[DFT-PBEsol] orthorhombic V5Pd (Cmmm, no. 65) (remark: without LO-TO splitting): highest phonon wavenumber at q = 0 (without LO–TO splitting) = 291 cm⁻¹
[DFT-HSE06] tetragonal Y4Ir3Pd (P4/mmm, no. 123): frequency of the lowest Γ-point optical mode (negative values denote imaginary frequencies) = 82.23 cm⁻¹
[DFT-PBEsol] rhombohedral Co2NiCu3Sn6 (R-3, no. 148): formation energy from the elements = -0.1 eV/atom
[PBEsol+D3(BJ)] monoclinic In3GaSe3S (Cm, no. 8): mean atomic volume = 26 Å3/atom
[MS-PBEl] Ca2LaS3 (P-3m1): density of states within about 0.2 eV of the Fermi energy = 0.281 states/eV per atom
[MACE-MPA-0 (machine-learned potential)] tetragonal NbCuIn2 (P4/mmm, no. 123): mean atomic volume = 18 Å3/atom
[DFT-HSE06] orthorhombic TaTi3Mo4 (Pmm2, no. 25): density of states within about 0.2 eV of the Fermi energy = 0.659 states/eV per atom
[PET-OMAD-S (machine-learned potential)] trigonal Cd3STe2 (P-3m1, no. 164): formation energy from the elements = -0.3 eV/atom
[HSEsol] rhombohedral Al3B2P3As2 (R3m, no. 160): computed band gap Eg = 1.0 eV
[PET-OMat-S (machine-learned potential)] tetragonal Ba4CaTe5 (I4/mmm, no. 139), +0.8% equibiaxial strain in (110): mean atomic volume = 43 Å3/atom
[DFT-r2SCAN] rhombohedral CsIF6 (R-3, no. 148): mean atomic volume = 19 Å3/atom
[DFT-r2SCAN] orthorhombic Ca2BiSb2 (Immm, no. 71), -1.2% equibiaxial strain in (100): mean atomic volume = 30 Å3/atom
[DFT-r2SCAN] orthorhombic ZnCdS2 (Pmc2_1, no. 26): highest zone-center phonon frequency of the computed cell = 324.0 cm⁻¹, energy of mixing ΔE_mix (reference states: CdS and ZnS, both in space group P63mc) = 11.55 meV per atom
[DFT-PBEsol] rhombohedral Y2InC (R-3m, no. 166): electrical resistivity at 300 K = 53 μΩ-cm
[DFT-HSE06] orthorhombic In2Al2PSb3 (Pmm2, no. 25): crystallographic density Dx = 4.786 g/cm3, average nearest-neighbor distance = 2.584 angstrom, lattice parameter along the a axis = 4.383 angstrom, cell length b = 8.720 angstrom, lattice constant c = 6.172 angstrom, average distance from Sb to its 4 nearest neighbors = 2.737 angstrom
[MEAM (force field)] tetragonal MnFe2Co (I4/mmm, no. 139): incompressibility = 183 GPa
[DFT-PBEsol] In4N2PSb (P3m1): mean atomic volume = 22 Å3/atom
[BEEF-vdW] rhombohedral Ca2AuO2Br (R-3m, no. 166): Voigt–Reuss–Hill shear modulus = 21.96 GPa, modulus of elasticity (Hill average) = 58.10 GPa, C11 = 90.65 GPa, C12 = 42.29 GPa, C13 = 30.83 GPa
[r²SCAN+D3(BJ)] InSiS3 (P-31m), -0.5% biaxial strain in the (0001) plane: E(ε) − E(0) = 0.569 meV per atom, avg. in-plane stress (+ = tension) = -0.857 GPa
[PET-OMAD-S (machine-learned potential)] monoclinic Li2ZrO3 (C2/c, no. 15): average κL at 300 K = 8.423 W m⁻¹ K⁻¹, isotopically pure lattice thermal conductivity κ_pure at 300 K, averaged over x, y and z = 8.567 W m⁻¹ K⁻¹
[MACE-MPA-0 (machine-learned potential)] V3TiC4 (Cmmm): formation energy from the elements = -0.6 eV/atom
[DFT-PBEsol] cubic RbBaSb (F-43m, no. 216): mean atomic volume = 47 Å3/atom
[DFT-HSE06] trigonal Mg3Zn5S5Te3 (P3m1, no. 156): computed minimum direct energy gap = 1.363 eV
[vdW-DF3-opt1] ScAuZn2 (I4/mmm), on the lattice of ScIrZn2: density of states within about 0.2 eV of the Fermi energy = 0.516 states/eV per atom, mean carrier speed at the Fermi energy = 4.451 10⁵ m/s
[PET-OMAD-S (machine-learned potential)] monoclinic In2GaAlP3Sb (Cm, no. 8), -2% equibiaxial strain in (001): mean atomic volume = 24 Å3/atom
[HSE06+D3(BJ)] Nb2MoS5Se (Cm) (remark: doubtful): computed band gap Eg = 0.2 eV
[HSE03] tetragonal Ti3FeRh2 (P4/mmm, no. 123): mean atomic volume = 14 Å3/atom
[DFT-PBEsol] KAg2PO4 (I-42m): formation energy from the elements = -1.5 eV/atom
[DFT-r2SCAN] rhombohedral Sb3Se2 (R-3m, no. 166): formation energy from the elements = -0.1 eV/atom
[DFT-PBEsol] tetragonal Li5PS (P4/mmm, no. 123): mean atomic volume = 14 Å3/atom
[r²SCAN+D3(BJ)] Zr3S2Se4 (P-3m1): computed minimum direct energy gap = 1.003 eV
[DFT-PBEsol] cubic Pt3Rh (Pm-3m, no. 221), in the Mn3Rh lattice: density of states within about 0.2 eV of the Fermi energy = 1.135 states/eV per atom, mean carrier speed at the Fermi energy = 5.393 10⁵ m/s